Simulation summary

Crystal & Space group & Case & Functional & Remark & Isotropic ⁷³Ge hyperfine constant [MHz] & Anisotropic ⁷³Ge hyperfine coupling constant b (A∥ = a + 2b) [MHz] \\
\hline
diamond-cubic Ge & Fd-3m & Hg on Ge's site, at the measured lattice, charge 0, spin 1, about C3v symmetry, nucleus: Ge with 3 Ge at 2.43 Å and 1 Hg at 2.50 Å, 2.5 Å from the atom with the most spin & HSE06 & the ground state is unsure; probably depends on the cell's size; sensitive to the k-mesh; rough, as it's sensitive to the k-mesh; the isotropic part lacks core polarization & 5.79 & 0.24 \\